| formula | space group | case | functional | remark | result |
|---|---|---|---|---|---|
| amorphous Si2N2O surface with 1.7 NH2/nm², 3.4 OH/nm² and 3.4 NH/nm² | - | etch step (*NH)(*O)Si(OH)2 + H2O(g) → (*O)Si(OH)3 + *NH2 (H2O breaking the Si-N back bond, with a neighbouring group of the surface as the proton's relay; once the site has reacted with 1 H2O), initial d(Si-O) = 1.62, 1.63, 1.66 Å and d(Si-N) = 1.71 Å at the reacting Si, 1.71 Å bond broken, cell area 1.18 nm² | rev-vdW-DF2//r2SCAN+rVV10 | r2SCAN+rVV10 missed its lab check on barriers; its edge-sharing tetrahedra may be unusually reactive; one patch of a glass that a learned potential made; one site of one small amorphous model; the surface is metastable, as it has a lower form | E_act (adsorbed reactants → TS) 2.18 eV; barrier height relative to the separated reactants 1.45 eV; reverse barrier 0.58 eV |
| bare InAs(110) | - | reaction AlMe3 → AlMe2* + Me* (dissociative adsorption), 1.57 nm² cell | rev-vdW-DF2//r2SCAN+rVV10 | r2SCAN+rVV10 missed its lab check on barriers | barrier height referenced to the adsorbed state 0.54 eV; transition state energy with respect to the isolated reactants -0.45 eV; reverse barrier 0.36 eV |
| amorphous gallium-zinc oxide (1:1 Ga:Zn) | - | O atom (bonded to 1 Ga and 2 Zn; 2.91 Å from the defect) at an O vacancy (charge +2; the missing O was bonded to 2 Ga and 1 Zn; nearest metals Zn at 1.8 Å, Ga at 2.0 Å, Ga at 2.4 Å, Ga at 3.0 Å and Zn at 3.2 Å) | HSE06 on r2SCAN geometries | such values missed their lab check; a learned potential made the glass | C_Q(¹⁷O) 6.12 MHz |
| AlAs | - | complex of As-site Te and As-site C, charge 0, Cs symmetry, local vibrational mode: the 11th highest of 13 found about its light atoms, mostly of atoms other than the defect's C, in a phonon gap | DFT (r2SCAN) | its lab check passed, but had no case like this; further local modes may be missing | vibrational frequency in the harmonic approximation 261 cm-1; vibrational frequency in the harmonic approximation with the defect's C labelled as ¹³C rather than ¹²C 260 cm-1 |
| bare (1-102) surface of α-Al2O3 | - | O atom (bonded to C, and to Al of the surface; accepting an H bond from O) of intact adsorbed acetylacetone (enol), coverage 0.82 × 10¹⁴ cm⁻² | PBEsol ΔSCF on r2SCAN+rVV10 geometries | at best metastable, as a reacted form is lower | O 1s core-level binding energy (CLBE, from the surface's pre-adsorption vacuum level, aligned to one measured peak) 538.28 eV; O 1s chemical shift referenced to the substrate's own O 1s line 2.15 eV |
| Si–O bond cleavage in Si(NH2)2(OH)-OSiH3 (silicon oxynitride cluster model) by H2O in aqueous solution | - | 3 further explicit waters, in pure water, a second alternative to the lowest path found, associative path | DLPNO-CCSD(T)/CBS//B3LYP-D4 plus ωB97M-V/SMD solvation | this method missed its lab check | overall free-energy barrier ΔG‡ (25 °C, largest climb from the reactants or any earlier minimum) 75.9 kJ mol⁻¹ |
| monoclinic HfO2 | P21/c | Sr on Hf's site next to a vacancy of O, charge -2, on the O site with 3 Hf at 2.04 to 2.14 Å | DFT (r2SCAN) | such values missed their lab check | initial-state O 1s core-level shift ΔE_B with respect to the perfect crystal for the atom at 2.4 Å from the defect centre -0.89 eV; initial-state O 1s core-level shift ΔE_B with respect to the perfect crystal for the atom at 2.5 Å from the defect centre -1.10 eV; initial-state O 1s core-level shift ΔE_B with respect to the perfect crystal for the atom at 2.6 Å from the defect centre -0.81 eV; initial-state O 1s core-level shift ΔE_B with respect to the perfect crystal for the atom at 2.7 Å from the defect centre -0.69 eV; initial-state O 1s core-level shift ΔE_B with respect to the perfect crystal for the atom at 2.9 Å from the defect centre -0.15 eV; mean initial-state O 1s binding energy shift of 2 atoms at 3.1 Å from the defect centre, relative to the pristine crystal -0.24 eV |
| regular Si-Si bond with added H and OH near the interface of SiO2 on Si(001) | - | within non-crystalline SiO2, 0.2 Å from interface no. 2 | hybrid DFT (HSE06) | one site in one model; shallow levels aren't counted; a lower structure may be missing; its depth differs with its charge | charge state stable for all Fermi levels in the Si band gap 0.00 e |
| a-InGaZnO (In:Ga:Zn = 5:1:3) | - | In atom (bonded to 6 O; 3.32 Å from the defect) at interstitial H (charge -1; as H on metal; nearest metals Zn at 1.7 Å, In at 1.9 Å, Zn at 2.6 Å, In at 3.2 Å and In at 3.3 Å) | DFT (r2SCAN) | such values missed their lab check, which had only other elements; a learned potential made the glass; usually not the lowest form at this charge; includes a lasting rearrangement of the glass | ¹¹⁵In NQCC (C_Q) -145 MHz; quadrupole asymmetry parameter η 0.20 |
| monoclinic (P21/c) ZrO2 with Nb on 6.25% of the cation sites and N on 3.12% of the anion sites | - | stress-free, one quasi-random Zr30Nb2O62N2 cell | HSE06 on r2SCAN+rVV10 geometries | not checked against measurements | energy relative to the polar orthorhombic Pca2_1 phase -68.5 meV per formula unit |
| bare β-Si3N4 (0001) surface | - | C atom (in C5H5; bonded to H and 2 C; one of 4 alike) of reacted MgCp2 (split into C5H5Mg (on N and Si) and C5H5 (on Si)), coverage 0.67 × 10¹⁴ cm⁻² | r2SCAN on r2SCAN+rVV10 geometries | the surface is metastable, as it has a lower form; other products may be lower | Bader charge on C in the ground state -0.17 e; Bader charge on C in the core-hole state, including the charge of the hole -1.25 e; Bader electrons gained by the adsorbate upon core-hole creation (overestimates the charge transfer) 0.21; spread of initial-state C 1s binding-energy shifts over like sites (maximum minus minimum) 0.26 eV |
| gas-phase conversion of RuCl4 to Ru(HCOO)Cl3 via protonolysis by HCOOH with release of HCl | - | - | PW6B95-D3(BJ)//ωB97X-D3(BJ) (ωB97X-V for some structures) | the same calculation in ωB97M-V missed its lab check on transition metals' reaction enthalpies; a ground state's spin is unsure | ΔH_rxn at 298 K 22.7 kJ mol⁻¹ |
| Al vacancy near the interface of pseudomorphic Al0.5Ga0.5N on GaN(0001) | - | in Al0.5Ga0.5N, 6.0 Å from interface 2 (GaN (000-1), N face, against Al0.5Ga0.5N), 4 N neighbours | hybrid DFT (HSE06) | one site in one model; this method missed its lab check | effective correlation energy U for defect charge q = -1 0.43 eV; effective correlation energy U for defect charge q = -2 0.27 eV |
| subsurface Cl interstitial in Ti5Si3(0001) (Si/Ti termination) | - | Cl areal density 2.1 nm⁻², energetically preferred site in the top 2.15 Å of the solid | rev-vdW-DF2 | run without spin, though it may be magnetic | largest atomic displacement in the host lattice 0.19 angstrom; host-lattice strain energy 0.44 eV |
| GaN | - | complex of Ga-site Mn and Ga-site Ca, most stable geometry for each charge state | DD-r2SCAN | not checked against measurements | acceptor ionization energy (-1/0) 1.57 eV; pressure coefficient of the (0/-1) charge transition level with respect to the valence band edge 15 meV/GPa; ∂(E_CBM − ε(0/-1))/∂P 23 meV/GPa |
| Ge dangling bond (backed by two Si and one Ge) with P in place of the Ge near the interface of SiO2 on relaxed Si0.25Ge0.75(001) | - | in the Si0.25Ge0.75, 1.4 Å away from interface 1 | hybrid DFT (HSE06) | one site in one model; not checked against measurements | passivation reaction energy (negative if exothermic) exchanging atoms with black P and Ge (Fermi level at mid-gap of Si0.25Ge0.75) -1.06 eV |